Computed values

Bi2F2O9Rb2Se3 [Cm, No. 8] by r2SCAN -> shear modulus of elasticity 17.9 GPa, E-modulus 46.7 GPa, Poisson's ratio 0.31, D_calc 5.51 g cm⁻³, bulk modulus under hydrostatic loading 39.7 GPa, universal anisotropy index A^U 1.4